formula & symmetry & functional & enthalpy of formation [eV per atom] & observed \\
\hline
rhombohedral bismuth triselenide & R$\bar{3}$m & r²SCAN+rVV10 & -0.4 & formation enthalpy -33.45 kcal/mol, or -0.2901 eV/atom (298 K, thermochemical measurement) \\
Ge4 La3 N11 Ti2 & Pba2 & DFT (r2SCAN) & -1.0 & - \\
Re$_{2}$IrAl$_{2}$ intermetallic & I4/mmm & DFT (r2SCAN) & -0.6 & - \\
FeNi$_{2}$ intermetallic & Immm & DFT (r2SCAN) & -0.1 & - \\